## AgPdAu2Sn16 in P2
DFT-r2SCAN results
average distance d_avg from Pd to the 8 nearest atoms: 2.813 Å
average distance d_avg from Ag to the 8 nearest atoms: 2.914 Å

## Y6Co3Pd2AuC3 in C2/m
DFT-r2SCAN results
average distance d_avg from Pd to the 8 nearest atoms: 3.060 Å
average distance d_avg from Au to the 8 nearest atoms: 3.082 Å